Computed values

According to r2SCAN, Reuss's bound at 300 K, cubic Ca3LaPd4 (Im-3m) has a r2SCAN Reuss-averaged bulk modulus at room temperature of 60.4 GPa.
According to r2SCAN+rVV10, averaged at 300 K, 2H-lead diiodide has a ⟨mh*⟩ of 1.08 m_e.
According to r2SCAN, orthorhombic Mo2CuBe3 (Cmcm) has a magnetic moment of 0.00 μ_B/atom.
At the r2SCAN level, CsCl-type YbZn shows an E_f of -0.37 eV atom⁻¹.
According to r2SCAN, trigonal Li2CoAl2Si (P-3m1) has a V/N of 12.3 Å³ per atom.
According to phonons alone in PBEsol, at 300 K, Ti3Ag3O (P4/mmm) has an electron mean free path λ (300 K) of 15.1 nm.
According to HSE06, KSb3O4Br2 (Amm2) has a computed smallest valence-to-conduction band separation at the same k-point of 3.14 eV.
At the r2SCAN level, ErNb3C4 (R-3m) shows a V/N of 12.1 Å³ per atom.
According to an independent-particle absorption spectrum (r2SCAN, shifted to HSE06's gap), rhombohedral Cs2Na2BeP2 (R-3m) (gap: HSE06, wavelength: 589, thickness: 500) has a computed absorption onset relative to the band gap of 0.63 eV, a variation of the optical absorption onset with polarisation of 0.09 eV, a linear absorption coefficient at a wavelength of 589 nm of 0.59 per μm and a photovoltaic efficiency limit for an absorber thickness of 500 nm of 15.2 %.
According to PBEsol, orthorhombic ZrNbC (Pnma) (wavelength: 450, thickness: 10) has a smallest principal plasma frequency ħω_p of 2.40 eV, a 450 nm reflectivity of 43 %, a LSPR quality factor −ε′/ε″ (λ = 450 nm) of 0.00, a CIE L* of 75, an a* (redness/greenness) of 0.00 and a color coordinate b* of 5.
According to r2SCAN+rVV10, orthorhombic Ba3WO5Cl2 (Amm2) has a magnetic moment of 0.00 μ_B/atom.
According to r2SCAN, from the optical spectrum, monoclinic Ag2Cu2Ga6O9 (P21/m) (wavelength: 633, thickness: 10) has a conduction-electron plasma energy of 3.48 eV.
According to r2SCAN, Mg2InO2(BO3) ludwigite has a largest principal effective mass of holes of 5.20 m_e, a splitting between the top two valence bands at the VBM of 0.12 eV, a smallest vertical gap to the next band up among states near the conduction band edge of 1.00 eV, a minimum splitting between the top two valence bands near the VBM of 0.00 eV, an abs(Ec↑ − Ec↓) of 0.00 eV and a magnitude of the exchange splitting of the valence band edge of 0.00 eV.
At the HSE06 level, cubic Cs2Sr2W3O12 (P213) shows a computed E_gap of 6.12 eV.
According to r2SCAN, orthorhombic La2Ni2Sn (Cmmm) has a ρ of 7.45 g/cc, a cohesive energy per atom of 4.60 eV atom⁻¹ and a DOS(EF) of 0.754 per eV per atom.
At the r2SCAN level, hexagonal KZn(SO4)F (P63) shows a magnetic moment of 0.00 μ_B/atom.
According to r2SCAN, orthorhombic Na2AgSb (Cmcm) has a magnetic moment of 0.00 μ_B/atom.
According to r2SCAN, tetragonal Sc2TcIn (P4/mmm) has an E_f of -0.44 eV atom⁻¹.
At the r2SCAN+rVV10 level, elpasolite Cs2NaCeCl6 shows a V/N of 31.9 Å³ per atom.
According to r2SCAN, monoclinic CuPt2S4 (P2/m) has a coherence fraction κC/(κP + κC) at room temperature from r2SCAN BTE calculations of 1 %, an isotopically pure average lattice thermal conductivity at room temperature (r2SCAN, BTE) of 10.36 W/(m·K) and a 4ph scattering rate Γ_4ph normalised by the total rate for heat-carrying modes at room temperature (BTE with r2SCAN force constants) of 11 %.
At the r2SCAN level, rhombohedral Mg2OsH6 (R-3) shows an energy relative to competing phases of -122 meV/atom.
At the r2SCAN+rVV10 level, orthorhombic NaAgTe6 (Cmmm) shows an E_f of -0.21 eV atom⁻¹.
According to r2SCAN, rhombohedral K2TiWO6 (R3m) has an E_f of -2.64 eV atom⁻¹.
According to r2SCAN+D4, orthorhombic HfNI (hafnium nitride iodide) (Cmcm) has a V/N of 25.4 Å³ per atom.